| compound | space group | theory | result |
|---|---|---|---|
| Ti13S24 | P-1, #2 | DFT (r2SCAN) | (ρλ)_max (worst transport axis) 162 ×10⁻¹⁶ Ω m² |
| Au3GaSn | P2_1/m, #11 | DFT (r2SCAN) | mean atomic volume 20.3 Å³ per atom |
| CsYbGeS3 | Cmcm, #63 | r2SCAN+rVV10 | magnetization M 0.03 Bohr magnetons per atom |
| WH | P6_3/mmc, #194 | DFT (r2SCAN) | principal EFG component V_zz at the W site -6.00 ×10²¹ V/m²; W quadrupolar asymmetry parameter η_Q 0.00; principal EFG component V_zz at the H site -0.02 ×10²¹ V/m² |
| ScTi2Ni2 | P4/mbm, #127 | DFT (r2SCAN) | Ti–Ni nearest-neighbor distance 2.55 angstrom; Sc–Ni nearest-neighbor distance 2.81 angstrom |
| BaCu2Si | Cmcm | DFT (r2SCAN) | average QTAIM atomic volume of Ba 28.8 Å³; average QTAIM atomic volume of Cu 18.4 Å³; average QTAIM atomic volume of Si 18.7 Å³ |
| Au2SeBr6 | C2/c, #15 | r2SCAN+rVV10 | formation energy from the elements -0.09 eV/atom |
| Pb3PoO4Br2 | Amm2, #38 | DFT (r2SCAN) | energy separation between the two highest valence bands 0.27 eV |